Computed values

monoclinic Rh3PdB2 in C2/m was studied in DFT (r2SCAN), where its worst-axis resistivity scaling figure of merit ρ0 × λ equals 13.8 ×10⁻¹⁶ Ω m². trigonal HfRh2P2 in P-3m1 was studied in DFT (r2SCAN), where its worst-axis resistivity scaling figure of merit ρ0 × λ equals 14.8 ×10⁻¹⁶ Ω m². Within DFT (r2SCAN), tetragonal Ti2AuSi2 in P4/mbm is found to have a worst-axis resistivity scaling figure of merit ρ0 × λ of 24.3 ×10⁻¹⁶ Ω m². Within DFT (r2SCAN), monoclinic Ca4Cu2Ag5 in P2/m is found to have a worst-axis resistivity scaling figure of merit ρ0 × λ of 19.8 ×10⁻¹⁶ Ω m². Within DFT (r2SCAN), tetragonal Mg7Au2Sn in I4/mmm is found to have a worst-axis resistivity scaling figure of merit ρ0 × λ of 18.5 ×10⁻¹⁶ Ω m². hexagonal LaCo6Ge6 in P6/mmm was studied in DFT (r2SCAN), where its worst-axis resistivity scaling figure of merit ρ0 × λ equals 54.4 ×10⁻¹⁶ Ω m². orthorhombic GeTaTe4 in Cmc21 was studied in r2SCAN+rVV10, where its worst-axis resistivity scaling figure of merit ρ0 × λ equals 58.2 ×10⁻¹⁶ Ω m². Within DFT (r2SCAN), La3In3Al2 in Cmcm is found to have a worst-axis resistivity scaling figure of merit ρ0 × λ of 83.4 ×10⁻¹⁶ Ω m² and a transport spin polarization of 11 %.